Compound; Space group; Theory; Result
BaPdPtGa5; Imm2; DFT (r2SCAN); "barium 5p occupation number per atom 5.9; occupied Ba 5p band center relative to the Fermi level -13.43 eV; palladium 4d occupation number per atom 9.2; occupied Pd 4d band center relative to the Fermi level -3.87 eV; platinum 5d occupation number per atom 9.0; occupied Pt 5d band center relative to the Fermi level -3.97 eV"
K4CaCl6; No. 167; r²SCAN+rVV10; "potassium 3p occupation number per atom 6.0; centroid of the occupied K 3p PDOS (E_VBM = 0) -11.11 eV; chlorine 3p occupation number per atom 5.8; centroid of the occupied Cl 3p PDOS (E_VBM = 0) -0.78 eV"
tin(II) metaphosphate; No. 15; DFT (r2SCAN); "oxygen 2p occupation number per atom 4.9; centroid of the occupied O 2p PDOS (E_VBM = 0) -4.42 eV"
Co2Pt3Cu; No. 123; DFT (r2SCAN); "cobalt 3d occupation number per atom 7.6; occupied Co 3d band center relative to the Fermi level -2.75 eV; platinum 5d occupation number per atom 9.0; occupied Pt 5d band center relative to the Fermi level -3.59 eV; copper 3d occupation number per atom 9.7; occupied Cu 3d band center relative to the Fermi level -2.46 eV"
Cu4MnS4; No. 121; DFT (r2SCAN); "copper 3d occupation number per atom 9.6; occupied Cu 3d band center relative to the Fermi level -2.47 eV; manganese 3d occupation number per atom 5.5; occupied Mn 3d band center relative to the Fermi level -2.95 eV; sulfur 3p occupation number per atom 4.9; occupied S 3p band center relative to the Fermi level -4.15 eV"
rock-salt lanthanum nitride; No. 225; DFT (r2SCAN); "lanthanum 5d occupation number per atom 1.5; centroid of the occupied La 5d PDOS (E_VBM = 0) -1.65 eV; lanthanum 4f occupation number per atom 0.2; centroid of the occupied La 4f PDOS (E_VBM = 0) -1.21 eV; nitrogen 2p occupation number per atom 4.0; centroid of the occupied N 2p PDOS (E_VBM = 0) -1.32 eV"
B3S3Br3; P21/c; r²SCAN+rVV10; "boron 2p occupation number per atom 2.2; sulfur 3p occupation number per atom 4.2; centroid of the occupied S 3p PDOS (E_VBM = 0) -2.50 eV; bromine 4p occupation number per atom 5.1; centroid of the occupied Br 4p PDOS (E_VBM = 0) -1.66 eV"
CrTeS; No. 156; r²SCAN+rVV10; "sulfur 3p occupation number per atom 4.6; occupied S 3p band center relative to the Fermi level -3.34 eV"